{"formula": "Co3CuAl2", "sg": "P4mm", "case": "neutral Cu vacancy, 24-atom cell", "xc": "PBEsol+DMFT", "largest persistent d-electron local moment in the paramagnet [Bohr magnetons]": 0.657, "maximum short-time (τ = 0) d-shell moment [Bohr magnetons]": 1.515}
{"formula": "BaAuIn₂Si", "sg": "I4mm, tetragonal", "case": "(100) slab, 9.2 Å film", "xc": "r²SCAN", "D(E) averaged from about 0.2 eV below to about 0.2 eV above E_F [states/eV per atom]": 0.642}
{"formula": "Rb2MgCl2I2", "sg": "I4/mmm", "case": "(100) surface, 7.6 Å film", "xc": "PBEsol", "calculated lowest direct band-gap energy E_dir [eV]": 3.107}
{"formula": "RhNi₄", "sg": "I4/m, tetragonal", "case": "(110) slab, 4.0 Å film", "xc": "PBEsol", "magnetic moment per atom [μB/atom]": 0.8}
{"formula": "AgCu₅", "sg": "P4/mmm, tetragonal", "case": "(110) slab, 3.7 Å film", "xc": "r²SCAN", "mean nearest-neighbour (NN) spacing [Å]": 2.454, "separation of the film's two opposite outermost atomic planes [Å]": 2.146, "shortest nearest-neighbor distance [Å]": 2.401}
{"formula": "La₂Au₄GaGe₃", "sg": "P4̄m2, tetragonal", "case": "Tl_Ga, 1 in 4", "xc": "HSE06", "energy of substitution [eV]": 1.0}
{"formula": "Zr₄PtCu", "case": "(100) slab, about 10 Å thick, with Hf for the outermost Zr", "xc": "PBEsol", "D(E) averaged from about 0.2 eV below to about 0.2 eV above E_F [states/eV per atom]": 1.091}
{"formula": "In₃GaSe₄", "sg": "Cm, monoclinic", "xc": "r²SCAN+rVV10", "harmonic mean of the directional hole effective masses [m_0]": 0.235}
{"formula": "Sr₂IrRh₄Sb₃", "sg": "P4̄m2, tetragonal", "case": "neutral Ir_Sb (4-fold site), 30-atom cell", "xc": "r²SCAN", "D(E) averaged from about 0.4 eV below to about 0.4 eV above E_F [states/eV per atom]": 0.745}
{"formula": "MgFeC₂O₆", "sg": "R3̄, rhombohedral", "case": "Al_Fe, 1 in 4", "xc": "HSE06", "D(E) averaged from about 0.4 eV below to about 0.4 eV above E_F [states/eV per atom]": 0.090, "spin polarization near the Fermi level [%]": -99.86, "total spin magnetic moment of the cell [Bohr magnetons]": 11, "largest on-site spin moment [Bohr magnetons]": 3.434}
{"formula": "Mg₂Cd₃S₂Se₃", "sg": "Cm, monoclinic", "case": "(010) slab, 4.2 Å film", "xc": "HSE06", "conduction band minimum below the vacuum level [eV]": 3.3}
{"formula": "TaNiP", "sg": "Pnma, orthorhombic", "case": "(100) slab, 12.1 Å film", "xc": "r²SCAN+rVV10", "electron work function [eV]": 5.0}
{"formula": "TiBi₄", "sg": "C2/c, monoclinic", "case": "(001) slab, 6.8 Å film", "xc": "PBEsol", "remark": "doubtful: the cells may differ in a second way, such as a distortion that only some of them made, so their differences needn't come from the stated change", "specific surface energy [J/m2]": 0.3}
{"formula": "Hf2Ti4In3", "sg": "C2/m", "xc": "HSE06", "D(E) averaged from about 0.4 eV below to about 0.4 eV above E_F [states/eV per atom]": 0.551}
{"formula": "CdMgHg₂S₃Se", "sg": "Pm, monoclinic", "xc": "PET-OMat-S+D3(BJ) (machine-learned potential)", "formation energy [eV atom⁻¹]": -0.6}
{"formula": "TiNi₈", "sg": "I4/mmm, tetragonal", "case": "(110) slab, 15.8 Å film", "xc": "r²SCAN", "specific surface energy [J/m2]": 2.5}